Computed values

compound, space group, case, theory, remark, result
KCo2Te2, Cmmm, -, r2SCAN, -, formation energy from the elements -0.37 eV per atom
CsBI4, Pnma, (210) surface, r2SCAN, -, γ_surf 0.05 J m-2
HfSn2, Cmcm, -, r2SCAN, -, formation energy from the elements -0.21 eV per atom
InRuO3, Cmcm, -, r2SCAN, -, formation energy from the elements -1.25 eV per atom
YZr2Te3, Amm2, -, r2SCAN+rVV10, the magnetic order is undecided, maximum local moment m_max 0.18 Bohr magnetons; magnetization 0.06 T; unsigned degree of spin polarisation at E_F 5 %; energetic preference for ferromagnetism over the lowest-lying alternative ordering 3 meV per magnetic atom
cesium acetylide, P-62m, -, r2SCAN, -, volume per atom 31.9 Å³ per atom
AgS, Cmce, -, r2SCAN+rVV10, -, formation energy from the elements -0.04 eV per atom
Fe4Mo3O15, P3, -, r2SCAN+U, -, ρ 3.32 g/cm³; formation energy with respect to competing phases 110 meV/atom
GdY3RuI5, Aem2, -, r2SCAN, -, modulus of elasticity in shear 14 GPa; tensile modulus 35 GPa
La2MgSiO6, R-3, -, r2SCANh, -, theoretical minimum direct band gap 5.49 eV; ρ 6.44 g/cm³; formation energy with respect to competing phases 38 meV/atom
Mg2MoCr3C2, P6_3/mmc, -, r2SCAN, -, maximum local moment m_max 2.17 Bohr magnetons; magnetization 0.00 T; unsigned degree of spin polarisation at E_F 0.00 %; energetic preference for ferromagnetism over the lowest-lying alternative ordering -90 meV per magnetic atom
SrCuC, P2_1/c, -, r2SCAN, -, net magnetization 0.00 μ_B/atom